Sr2CuO2Br in R-3m, (0001) surface; DFT-r2SCAN; VBM depth below vacuum 5.89 eV
Sr2CuO2Cl in R-3m, (10-14) surface; r2SCAN+rVV10; VBM depth below vacuum 3.69 eV